Simulation summary

silicon, substitutional Ru dopant by DD-RSH-CAM (remark: a further charge may be stable) => only stable charge 0.00 e
CuAu-ordered Ga$_{0.5}$Al$_{0.5}$As (P$\bar{4}$m2), substitutional Bi on the As site, atomically ordered alloy by DD-RSH-CAM (remark: a further charge may be stable) => only stable charge 0.00 e
gallium arsenide, substitutional Al on the Ga site by r2SCAN with HSE06 band edges => only stable charge 0.00 e
In3AlAs4 (P-43m), N on As's site, an ordered alloy by r2SCAN+rVV10 with HSE06 band edges => only stable charge 0.00 e
GeSi3 (P-4m2), Zr on Si's site, an ordered alloy, on the 2g site with 2 Si + 2 Ge neighbours at a mean 2.38 Å by r2SCAN with HSE06 band edges (remark: this method missed its lab check) => only stable charge 0.00 e
zinc-blende boron phosphide, substitutional In on the B site by DD-RSH-CAM (remark: a further charge may be stable) => only stable charge 0.00 e
rhombohedral Sb2Te3 (R-3m), O on Te's site, on the 6c site with 3 Sb neighbours at a mean 3.00 Å by HSE06 (remark: a lower state may be missing; this method missed its lab check) => only stable charge 0.00 e
alpha-germanium telluride (R3m), substitutional Be on the Ge site by r2SCAN+rVV10 with HSE06 band edges (remark: this method missed its lab check) => only stable charge 0.00 e
monoclinic arsenic triselenide, substitutional P on the As site, occupying 4e with 3 Se neighbours at an average 2.42 Å by HSE06 => only stable charge 0.00 e
2H-tungsten disulfide, substitutional Mo on the W site by DD-RSH-CAM => only stable charge 0.00 e
α-tin monoxide (P4/nmm), substitutional Cd on the Sn site by DD-RSH-CAM (remark: this method missed its lab check) => only stable charge 0.00 e
2H-molybdenum disulfide (P6$_3$/mmc), substitutional W on the Mo site by DD-RSH-CAM (remark: a further charge may be stable) => only stable charge 0.00 e